Calculated properties

We ran r2SCAN+rVV10 on Na2TmYTe4 (P2/m) and found that its NN Tm–Te separation is 3.05 Å, its NN Y–Te separation is 3.08 Å and its NN Na–Te separation is 3.19 Å.

We ran r²SCAN on Pt2Cu3Ga8 (Cmmm) and found that its NN Pt–Ga separation is 2.48 Å and its NN Cu–Ga separation is 2.54 Å.